Computed values

- Pd5AuIn3 (space group P6_3/mcm), Li atom occupying a Pd lattice site (14-fold site), 1 out of 20: GGA-PBEsol substitution energy -0.15 eV
- La3Pt2Si4 (space group C2/m), neutral La vacancy defect (site 2 of 2), 27-atom cell, μi = μi(pure element): GGA-PBEsol formation energy 4.78 eV
- K2Pd3Te4 (space group Fmmm), (001) surface, 20.2 Å film: r2SCAN+SOC (remark: doubtful: it includes the strain energy of another functional's geometry) surface energy 0.08 J/m²
- Y4PdZn2Al (space group R-3m): HSE density of states within about 0.2 eV of the Fermi level 0.498 states/eV per atom
- Cr2Cu2SbS6 (space group C2/m): PBEsol+SOC magnetic moment 0.45 μB per atom
- Sr2Ag6Sn (space group P-3m1): HSE (remark: doubtful: it includes the strain energy of another functional's geometry) formation energy -0.23 eV per atom
- IrPdGe(100) surface (space group P4/nmm), film thickness 7.7 Å: r²SCAN mean distance to the nearest neighbour 2.447 Å, distance between the film's outermost nuclei 5.952 Å, shortest distance between two atoms 2.441 Å
- Sb4S2SeTe3 (space group Cm), isolated sheet, number of layers: 2: HISS+SOC (remark: doubtful) electron affinity 6.05 eV
- Hf2TiIrO8 (space group Cmm2): GGA-PBEsol (remark: doubtful) lowest optical phonon at the zone centre (negative if imaginary) 91.67 cm⁻¹
- BaCa3Pd (space group Pm-3m), neutral B at an interstitial site, 40-atom cell, μi = μi(pure element): r²SCAN formation energy 1.45 eV
- MgHf2Pd9 (space group P4/mmm), neutral Pd vacancy (site 3 of 4), 24-atom cell, from the pure elements: GGA-PBEsol formation energy 2.24 eV
- NaMgCuF6 (space group P312): GGA-PBEsol formation energy -2.42 eV per atom
- Ta3AlC2 MAX phase, Pt atom occupying an Al lattice site, 1 out of 8: r²SCAN lattice constant a 3.094 Å, lattice constant c 19.18 Å, mean distance from the doped site to its 12 nearest neighbours 2.976 Å, change in volume per atom 0.279 %
- Mg3ZnO4 (space group P-43m), neutral O vacancy defect, periodic cell with 32 atoms: r²SCAN mean outward shift of the defect site's first shell of neighbours -0.047 Å, largest shift of a host atom 0.277 Å
- IrAuSn4(101) surface (space group P4/mmm), film thickness 7.5 Å: GGA-PBEsol density of states within about 0.2 eV of the Fermi level 0.429 states/eV per atom
- SrNbO3 (space group I4/mcm), neutral H at an interstitial site, 30-atom cell, μi = μi(pure element): GGA-PBEsol formation energy 1.05 eV
- Y6C3BrCl5 (space group Cm): HSE06+D3 density 4.090 g/cm³, mean distance to the nearest neighbour 2.613 Å, lattice constant a 6.406 Å, lattice constant b 11.10 Å, lattice constant c 9.681 Å, β of the conventional cell 102.8 °
- In6PAs5 (space group R3), neutral As antisite on the In site (site 4 of 4), periodic cell with 48 atoms: LDA computed gap between filled and empty levels 0.000 eV
- Ni2C (space group I4/mcm): GGA-PBEsol volume 8.5 Å³ per atom
- MgCrFe2B4 (space group Pmmm), C substituting for B (3-fold site), 1 in 16: MS1 (remark: doubtful: it includes the strain energy of another functional's geometry) substitution energy 2.36 eV
- beta-HgS (space group F-43m), Co substituting for Hg, 1 in 16: AM05 (remark: doubtful: it includes the strain energy of another functional's geometry) substitution energy 0.55 eV
- Y4Ag (space group I4/mmm): GGA-PBEsol bulk modulus 48 GPa
- HgZn2S2Te (space group P3m1): Stillinger-Weber (force field) shear modulus (Hill average) 28.01 GPa, Young's modulus (Hill average) 76.20 GPa, elastic constant C11 146.2 GPa, elastic constant C12 79.57 GPa, elastic constant C13 64.99 GPa, elastic constant C33 116.1 GPa
- sodium tellurate(IV) (Na2TeO3) (space group P2_1/c), Se atom occupying an O lattice site (site 3 of 3), 1 out of 24: HSE substitution energy 2.74 eV